Simulation summary

Within PBE0-D3(BJ), the gas-phase reaction GaH2Ph → GaH + C6H6 (remark: not checked against measurements) is found to have a single-step enthalpy barrier at 298 K of 254.6 kJ/mol and a single-step entropy of activation, ΔS‡, at 298 K and 1 bar of 16 J/(mol K).

the gas-phase reaction Pd(Me-amd)2 + H2O → Pd(OH)(Me-amd) + HMe-amd (Me-amd: N,N'-dimethylacetamidinato) was studied in ωB97M(2)//PBE0-D3(BJ) (remark: not checked against measurements; the saddle lies below the separated products; the barrier from the reactants' complex may be much higher), where its ΔH‡ (298 K), one step, relative to separated reactants equals 41.5 kJ/mol.

Within PW6B95-D3(BJ)//ωB97X-D3(BJ), the gas-phase conversion of SiHCl₃ to SiCl₃OCH(CH₃)₂ via protonolysis by CH₃CH(CH₃)OH with release of H₂ (remark: the same calculation in ωB97M-V missed its lab check on activation energies) is found to have a H(TS) − H(separated reactants) at 298 K on the singlet (S = 0) surface of 105.4 kJ/mol.

the gas-phase reaction MoCl5 + Si(NH2)4 → Mo(NH2)Cl4 + SiCl(NH2)3 (second reactant: a molecular model of an amino group; surface modeled: silicon nitride) was studied in ωB97M-V//ωB97X-D3(BJ) (remark: not checked against measurements; a lower saddle may exist), where its H(TS) − H(separated reactants) at 298 K on the doublet (S = 1/2) surface equals -7.1 kJ/mol.

the gas-phase reaction Ti(OiPr)4 + NH3 → Ti(NH2)(OiPr)3 + iPrOH was studied in ωB97M(2)//PBE0-D3(BJ) (remark: not checked against measurements; the saddle lies below the separated products; the barrier from the reactants' complex may be much higher), where its ΔH‡ (298 K), one step, relative to separated reactants equals 55.9 kJ/mol.

the gas-phase reaction Ti(OEt)4 + HF → TiF(OEt)3 + EtOH was studied in ωB97M-V//PBE0-D3(BJ) (remark: not checked against measurements; the reactants first form a complex; the barrier from the reactants' complex may be much higher), where its ΔH‡ (298 K), one step, relative to separated reactants equals -30.7 kJ/mol, its ΔG‡ (298 K, 1 bar), one step, relative to separated reactants equals 18 kJ/mol, its ΔG‡ (500 K, 1 bar), one step, relative to separated reactants equals 50 kJ/mol and its ΔG‡ (700 K, 1 bar), one step, relative to separated reactants equals 82 kJ/mol.

Within PBE0-D3(BJ)//ωB97X-D3(BJ), the gas-phase reaction between SiH₂Cl₂ and SiCl₂ yielding the insertion product SiH₂ClSiCl₃ (remark: the same calculation in ωB97M-V missed its lab check on activation energies) is found to have a H(TS) − H(separated reactants) at 298 K on the singlet (S = 0) surface of 18.1 kJ/mol.

Within r2SCAN-D4//PBE0-D3(BJ), the gas-phase reaction La(NEtMe)3 → LaH(NEtMe)2 + MeN=CHMe (remark: not checked against measurements; the saddle lies below the separated products) is found to have a single-step enthalpy barrier at 298 K of 89.5 kJ/mol.

the gas-phase ligand-exchange reaction MoO₂Br₂ + SiH₂I₂ → MoO₂BrI + SiH₂BrI was studied in CCSD(T)//ωB97X-D3(BJ) (remark: not checked against measurements; its basis overbinds saddles with such heavy atoms, so the barrier is probably too low), where its H(TS) − H(separated reactants) at 298 K on the singlet (S = 0) surface equals 86.3 kJ/mol.

Within PBE0-D3(BJ)//ωB97X-D3(BJ), gas-phase ligand exchange between SiH₃N(CH₃)₂ and Al(CH₃)₃ to give SiH₂(CH₃)(N(CH₃)₂) and AlH(CH₃)₂ (remark: not checked against measurements) is found to have a H(TS) − H(separated reactants) at 298 K on the singlet (S = 0) surface of 36.9 kJ/mol.

Within ωB97M-V//PBE0-D3(BJ), the gas-phase reaction ScCp3 + NH3 → ScCp2(NH2) + CpH (remark: not checked against measurements; the barrier from the reactants' complex may be much higher) is found to have a ΔH‡ (298 K), one step, relative to separated reactants of 29.2 kJ/mol, a ΔG‡ (298 K, 1 bar), one step, relative to separated reactants of 72 kJ/mol, a ΔG‡ (500 K, 1 bar), one step, relative to separated reactants of 102 kJ/mol and a ΔG‡ (700 K, 1 bar), one step, relative to separated reactants of 131 kJ/mol.

Within ωB97M-V//PBE0-D3(BJ), the gas-phase reaction CH3CH(CH3)NCHCH3 → CH3CHCH2 + CH3CHNH (remark: this method missed its lab check on main-group barriers) is found to have a single-step activation enthalpy at 298 K of 289.9 kJ/mol.

Within PW6B95-D3(BJ)//ωB97X-D3(BJ), the gas-phase protolysis MoO2F2 + CH3OH → MoO2(CH3O)F + HF (remark: the same calculation in ωB97M-V missed its lab check on activation energies) is found to have a H(TS) − H(separated reactants) at 298 K on the singlet (S = 0) surface of 10.2 kJ/mol.

Within ωB97M(2)//PBE0-D3(BJ), the gas-phase reaction SeH(NEt2) → SeH(NHEt) + C2H4 (remark: not checked against measurements) is found to have a single-step enthalpy barrier at 298 K of 281.7 kJ/mol.

Within r2SCAN-D4//ωB97X-D3(BJ), the gas-phase abstraction Cu(iPr-amd) + H → Cu(CH3CH(CH3)NC(CH3)NC(CH3)CH3) + H2 (iPr-amd: N,N'-diisopropylacetamidinate) (remark: the same calculation in ωB97M-V missed its lab check on activation energies; the saddle lies below the separated products) is found to have a H(TS) − H(separated reactants) at 298 K on the doublet (S = 1/2) surface of -138.8 kJ/mol.

the gas-phase reaction HfCp2Cl2 + Si(OH)2(OSiH3)2 → Hf(OSi(OH)(OSiH3)2)Cp2Cl + HCl (second reactant: a molecular model of a geminal silanol; surface modeled: silica) was studied in PBE0-D3(BJ)//ωB97X-D3(BJ) (remark: not checked against measurements; the saddle lies below the separated products), where its H(TS) − H(separated reactants) at 298 K on the singlet (S = 0) surface equals -15.8 kJ/mol.

Within ωB97M-V//ωB97X-D3(BJ), CuCl + SiCl₃ → Cu + SiCl₄ (abstraction, gas phase) (remark: this method missed its lab check on activation energies) is found to have a H(TS) − H(separated reactants) at 298 K on the doublet (S = 1/2) surface of -60.0 kJ/mol.

Within ωB97M(2)//PBE0-D3(BJ), the gas-phase reaction CoCp(chd) + NH3 → Co(NH2)(chd) + CpH (chd: 1,3-cyclohexadiene) (remark: not checked against measurements; the saddle lies below the separated products; far from the other functionals; the products need a change of spin; the barrier from the reactants' complex may be much higher) is found to have a ΔH‡ (298 K), one step, relative to separated reactants of 280.2 kJ/mol.

the gas-phase reaction P(OMe)3 + NH3 → P(NH2)(OMe)2 + MeOH was studied in ωB97M-V//PBE0-D3(BJ) (remark: not checked against measurements; the barrier from the reactants' complex may be much higher), where its ΔH‡ (298 K), one step, relative to separated reactants equals 193.3 kJ/mol, its ΔG‡ (298 K, 1 bar), one step, relative to separated reactants equals 243 kJ/mol, its ΔG‡ (500 K, 1 bar), one step, relative to separated reactants equals 276 kJ/mol and its ΔG‡ (700 K, 1 bar), one step, relative to separated reactants equals 308 kJ/mol.

the gas-phase reaction SiH3(NEt2) → SiH(NEt2) + H2 was studied in r2SCAN-D4//PBE0-D3(BJ) (remark: the same calculation in ωB97M-V missed its lab check), where its single-step enthalpy barrier at 298 K equals 233.5 kJ/mol.

Within CCSD(T)//PBE0-D3(BJ), the gas-phase reaction SiH3(NiPr2) + NH3 → SiH3(NH2) + HNiPr2 (remark: not checked against measurements; the barrier from the reactants' complex may be much higher) is found to have a ΔH‡ (298 K), one step, relative to separated reactants of 119.4 kJ/mol.

Within RPBE//PBE0-D3(BJ), the gas-phase reaction Al(C2H5)2(EtCp) → AlH(C2H5)(EtCp) + C2H4 (remark: the same calculation in ωB97M-V missed its lab check on main-group barriers) is found to have a single-step activation enthalpy at 298 K of 134.2 kJ/mol.

Within CCSD(T)//PBE0-D3(BJ), the gas-phase reaction SiH3F → SiH2 + HF (remark: not checked against measurements) is found to have a single-step enthalpy barrier at 298 K of 372.1 kJ/mol.

Within r2SCAN-D4//PBE0-D3(BJ), the gas-phase reaction MoO2HI → MoO2 + HI (remark: not checked against measurements; the saddle lies below the separated products; the products need a change of spin) is found to have a single-step enthalpy barrier at 298 K of 256.3 kJ/mol.

the gas-phase reaction Si(nBu)F3 → SiHF3 + C4H8 (C4H8: 1-butene) was studied in CCSD(T)//PBE0-D3(BJ) (remark: not checked against measurements), where its single-step enthalpy barrier at 298 K equals 337.7 kJ/mol.

the gas-phase reaction PtMe2(cod) + NH3 → PtMe(NH2)(cod) + CH4 (cod: 1,5-cyclooctadiene) was studied in r2SCAN-D4//PBE0-D3(BJ) (remark: not checked against measurements; the barrier from the reactants' complex may be much higher), where its ΔH‡ (298 K), one step, relative to separated reactants equals 141.3 kJ/mol.

the gas-phase reaction Si(OtBu)4 + HF → SiF(OtBu)3 + tBuOH was studied in ωB97M(2)//PBE0-D3(BJ) (remark: not checked against measurements; the barrier from the reactants' complex may be much higher), where its ΔH‡ (298 K), one step, relative to separated reactants equals 80.5 kJ/mol.

the gas-phase reaction Te(SiMe3)2 + NH3 → Te(SiMe3)(NH2) + SiHMe3 was studied in CCSD(T)//PBE0-D3(BJ) (remark: not checked against measurements; the barrier from the reactants' complex may be much higher), where its ΔH‡ (298 K), one step, relative to separated reactants equals 316.0 kJ/mol.

Within r2SCAN-D4//PBE0-D3(BJ), the gas-phase reaction Mn(EtCp)2 + H2O → Mn(EtCp)(OH) + EtCpH (remark: not checked against measurements; a ground state's spin is unsure; the products need a change of spin; the barrier from the reactants' complex may be much higher) is found to have a ΔH‡ (298 K), one step, relative to separated reactants of 124.0 kJ/mol.

vapor-phase HCl addition to WO₂Cl₂ producing WO(OH)Cl₃ was studied in r2SCAN-D4//ωB97X-D3(BJ) (remark: not checked against measurements; part of the path wasn't followed, so the barrier may be higher), where its H(TS) − H(separated reactants) at 298 K on the singlet (S = 0) surface equals 21.6 kJ/mol.

Within PBE0-D3(BJ), the gas-phase reaction Mo(OEt)4 → Mo(OH)(OEt)3 + C2H4 (remark: not checked against measurements) is found to have a single-step enthalpy barrier at 298 K of 251.1 kJ/mol and a single-step entropy of activation, ΔS‡, at 298 K and 1 bar of 12 J/(mol K).

the gas-phase reaction W(NEt2)6 + NH3 → W(NH2)(NEt2)5 + HNEt2 was studied in ωB97M(2)//PBE0-D3(BJ) (remark: not checked against measurements; the barrier from the reactants' complex may be much higher), where its ΔH‡ (298 K), one step, relative to separated reactants equals 283.2 kJ/mol.